Simulation summary

At the r2SCAN+rVV10 with HSE06 band edges level, Nb vacancy in NbS4 [C2/c] (in the growth that favours it most) (remark: further charges may be stable; From another starting structure this defect rearranged the whole cell, so a lower form exists, its energies are upper limits, and its levels may be wrong) shows a defect formation energy at the valence band maximum (q = +1) of 1.29 eV, a defect formation energy at the valence band maximum (q = 0) of 1.24 eV, a defect formation energy at the valence band maximum (q = -1) of 2.00 eV, a defect formation energy at the valence band maximum (q = -2) of 3.36 eV and a defect formation energy at the valence band maximum (q = -3) of 5.22 eV.

At the HSE06 hybrid DFT level, a random solid solution of BAs0.969N0.031 [F-43m] shows a computed E_g^SOC of 1.82 eV and a computed bowing parameter b of the energy gap of 3.25 eV.

At the r2SCAN meta-GGA level, S on N's site next to a vacancy of N in wurtzite GaN [P63mc] shows a pair binding energy (S_N^• + V_N^• -> (S_N-V_N)^••, positive = bound) of -0.17 eV, a pair binding energy (S_N^• + V_N^× -> (S_N-V_N)^•, positive = bound) of 0.52 eV and a pair binding energy (S_N^• + V_N′ -> (S_N-V_N)^×, positive = bound) of 1.18 eV.

At the r2SCAN meta-GGA level, a neutral Sn vacancy in O7SnTi3 [P21/m] (Sn-rich) (remark: Another defect let the crystal relax to a form that is 3 meV per atom lower, so the crystal is unstable at 0 K) shows a ΔE_f of 2.01 eV.